First-principles data

Q: What does LMBJ give for Sb substituting for Zn in MgZnS2 [P-4m2] (1 in 8)?
A: The calculated widest band gap in the vicinity of the Fermi level is 1.215 eV and the calculated gap between the highest occupied and lowest unoccupied levels is 1.089 eV.